Computed values

Calculations on the (010) surface of FePt3Ga in C2/c (21.7 Å film) with r²SCAN yield a net magnetization of 0.79 μB per atom.

With BEEF-vdW, we obtain for Mo substituting for Ga in wurtzite GaAs in P63mc (1 in 18) a M_tot per cell of 1.026 Bohr magnetons and a largest single-site spin moment (m_max) of 0.792 Bohr magnetons.

With PBEsol, we obtain for the Y-Pd-Ga compound Y2PdGa2 in C2/m a ΔEf of -0.82 eV atom⁻¹.

Calculations on neutral Au on the Ta site in Ta-Au compound TaAu4 in C2/m (Au-rich limit, 30-atom supercell) with r2SCAN+SOC (remark: doubtful: it includes the strain energy of another functional's geometry) yield a formation energy E_f of -0.45 eV.

Calculations on the (100) surface of Zr3Al2 in P42/mnm (15.2 Å film) with r²SCAN yield an E_vac − EF of 3.61 eV.

Calculations on the Y-Ni-Ga-Al compound YNi4Ga2Al in R-3m with r²SCAN (remark: without LO-TO splitting) yield a highest phonon wavenumber at q = 0 (without LO–TO splitting) of 408 cm-1.

With r²SCAN, we obtain for Se substituting for Te in Nb3Te in Pm-3n (1 in 8) a DOS within ~0.4 eV of EF of 0.492 states/eV per atom.

With r2SCAN+SOC, we obtain for a neutral La-site vacancy (3-fold site) in LaB2C in R-3m (supercell of 48 atoms) a DOS within ~0.4 eV of EF of 0.281 states/eV per atom.

With LDA, we obtain for neutral Mo on the W site in Nb-W-Mo-Co compound NbWMoCo5 in Amm2 (supercell of 32 atoms) a DOS within ~0.4 eV of EF of 1.156 states/eV per atom, a spin polarisation in the vicinity of the Fermi level of -0.15 %, a M_tot per cell of 2.988 Bohr magnetons and a largest single-site spin moment (m_max) of 0.386 Bohr magnetons.

Calculations on a N dopant on a S site in scandium sulfide Sc2S in P6_3mc (1 in every 8 substituted) with r²SCAN (remark: doubtful: the average over energy may be far from the value at the Fermi level itself, and can even change the other way) yield a DOS within ~0.4 eV of EF of 0.842 states/eV per atom.

With MACE-MPA-0 (machine-learned potential), we obtain for a Nb dopant on a Ta site (site 3 of 3) in zirconium tantalum aluminum carbide ZrTa5Al2C4 in P-3m1 (1 in every 20 substituted) a substitutional energy of 0.14 eV.

With SOGGA, we obtain for the (110) surface of Mg5PdCu4 in P4/mmm (8.8 Å film) (remark: doubtful: it includes the strain energy of another functional's geometry) a surface energy of 1.19 J/m².

With HSEsol, we obtain for Sr2CaPt7Si2 in C2/m a DOS within ~0.4 eV of EF of 0.280 states/eV per atom.

With PBEsol, we obtain for the (10-10) face of manganese rhodium antimonide Mn2Rh3Sb in P-3m1 (thickness t = 15.0 Å) a surface energy of 1.75 J/m².

Calculations on LaRhSi2 in P21/m with PBEsol yield a θD from elastic constants of 373.6 K.

Calculations on the (001) face of nickel tin arsenide Ni5SnAs2 in Immm (thickness t = 5.6 Å) with MS-PBEl (remark: doubtful: it includes the strain energy of another functional's geometry) yield a surface energy of 1.26 J/m².